Task: estimate the DD-r2SCAN result for Li on Ga's site next to S on N's site in wurtzite GaN in P63mc (net spin 1 μB at charge 0 and 0 μB at charge -1) (remark: such values missed their lab check).
Answer: E$_{rel}$ (q = 0, from the q = -1 geometry) 0.63 eV, Huang–Rhys factor S for relaxation in charge state 0 from the geometry of charge state -1 15, effective phonon energy at charge 0, 0/-1 configuration coordinate 36 meV, E$_{rel}$ (q = -1, from the q = 0 geometry) 0.76 eV, Huang–Rhys factor S for relaxation in charge state -1 from the geometry of charge state 0 17 and effective phonon energy at charge -1, 0/-1 configuration coordinate 41 meV

Task: estimate the DD-r2SCAN result for a vacancy of Si next to interstitial F in 4H-SiC in P63mc (on the hexagonal site of Si, net spin 1 μB at charge 0 and 2 μB at charge -1) (remark: the spin is unsure; may be a broken-symmetry spin state; such values missed their lab check).
Answer: E$_{rel}$ (q = 0, from the q = -1 geometry) 0.43 eV, Huang–Rhys factor S for relaxation in charge state 0 from the geometry of charge state -1 9.0, effective phonon energy at charge 0, 0/-1 configuration coordinate 42 meV, E$_{rel}$ (q = -1, from the q = 0 geometry) 0.28 eV, Huang–Rhys factor S for relaxation in charge state -1 from the geometry of charge state 0 6.2 and effective phonon energy at charge -1, 0/-1 configuration coordinate 36 meV

Task: estimate the DD-r2SCAN result for Al on Si's site next to Si on N's site in β-Si3N4 in P63/m (on the N site with 3 Si neighbours at a mean 1.74 Å, net spin 1 μB at charge -1 and 0 μB at charge -2) (remark: one charge is never the lowest (negative U); the pair isn't bound at some charges; such values missed their lab check).
Answer: E$_{rel}$ (q = -1, from the q = -2 geometry) 1.03 eV, Huang–Rhys factor S for relaxation in charge state -1 from the geometry of charge state -2 24, effective phonon energy at charge -1, -1/-2 configuration coordinate 37 meV, E$_{rel}$ (q = -2, from the q = -1 geometry) 1.02 eV, Huang–Rhys factor S for relaxation in charge state -2 from the geometry of charge state -1 23 and effective phonon energy at charge -2, -1/-2 configuration coordinate 39 meV

Q: What does r²SCAN give for C substituting for O in monoclinic zirconium oxide (O site type: 4 × Zr at mean 2.21 Å, spin polarization 1 μB at q = +1 and 0 μB at q = 0, metastable minimum used for q = +1) (remark: one charge is never the lowest (negative U); such values missed their lab check)?
A: The E$_{rel}$ (q = +1, from the q = 0 geometry) is 1.13 eV, the Huang–Rhys factor S for relaxation in charge state +1 from the geometry of charge state 0 is 32, the effective phonon energy at charge +1, +1/0 configuration coordinate is 30 meV, the E$_{rel}$ (q = 0, from the q = +1 geometry) is 1.07 eV, the Huang–Rhys factor S for relaxation in charge state 0 from the geometry of charge state +1 is 29 and the effective phonon energy at charge 0, +1/0 configuration coordinate is 31 meV.

Task: estimate the HISS result for a N interstitial in wurtzite aluminum nitride in P6$_{3}$mc, No. 186 (total magnetization (μB): 1 for q = -2, 0 for q = -3) (remark: one charge is never the lowest (negative U); such values missed their lab check).
Answer: E$_{rel}$ (q = -2, from the q = -3 geometry) 1.54 eV, Huang–Rhys factor S for relaxation in charge state -2 from the geometry of charge state -3 28, effective phonon energy at charge -2, -2/-3 configuration coordinate 52 meV, E$_{rel}$ (q = -3, from the q = -2 geometry) 1.97 eV, Huang–Rhys factor S for relaxation in charge state -3 from the geometry of charge state -2 30 and effective phonon energy at charge -3, -2/-3 configuration coordinate 64 meV

Task: estimate the DD-r2SCAN result for a Fe interstitial in corundum (aluminium oxide) (total magnetization (μB): 1 for q = +3, 0 for q = +2) (remark: a lower electronic state was found; the spin is unsure; such values missed their lab check).
Answer: E$_{rel}$ (q = +3, from the q = +2 geometry) 1.22 eV, Huang–Rhys factor S for relaxation in charge state +3 from the geometry of charge state +2 14, effective phonon energy at charge +3, +3/+2 configuration coordinate 78 meV, E$_{rel}$ (q = +2, from the q = +3 geometry) 1.24 eV, Huang–Rhys factor S for relaxation in charge state +2 from the geometry of charge state +3 14 and effective phonon energy at charge +2, +3/+2 configuration coordinate 79 meV

Q: What does r²SCAN give for a vacancy of O next to interstitial H in monoclinic HfO2 in P21/c (on the O site with 4 Hf neighbours at a mean 2.20 Å, net spin 1 μB at charge 0 and 0 μB at charge -1, in a metastable form at charge 0) (remark: one charge is never the lowest (negative U); from an extrapolated curve; such values missed their lab check)?
A: The E$_{rel}$ (q = -1, from the q = 0 geometry) is 0.93 eV.

Q: What does DD-r2SCAN give for a defect pair of a H interstitial and S substituting for O in quartz (silicon dioxide) in P3$_{2}$21, No. 154 (M$_{tot}$ = 1 μ_B at q = +2, M$_{tot}$ = 0 μ_B at q = +1, metastable state at q = +1) (remark: the same atoms are lower as another defect; the pair isn't bound at some charges; such values missed their lab check)?
A: The E$_{rel}$ (q = +2, from the q = +1 geometry) is 1.25 eV, the Huang–Rhys factor S for relaxation in charge state +2 from the geometry of charge state +1 is 33, the effective phonon energy at charge +2, +2/+1 configuration coordinate is 30 meV, the E$_{rel}$ (q = +1, from the q = +2 geometry) is 1.29 eV, the Huang–Rhys factor S for relaxation in charge state +1 from the geometry of charge state +2 is 33 and the effective phonon energy at charge +1, +2/+1 configuration coordinate is 31 meV.